| compound | space group | system | method | E_kink(unrelaxed) − E_kink(relaxed) [meV] | additional missing neighbours per kink compared with the unkinked step (within 3.41 Å) |
|---|---|---|---|---|---|
| Ta | Im3̄m, #229 | kink in the [11̄1]-oriented step on the (110) surface, using the kinked (13 11 4̄) surface without reconstruction, kink separation 9.5 Å, terraces of width 9.6 Å | PBEsol | 190 | 1.33 |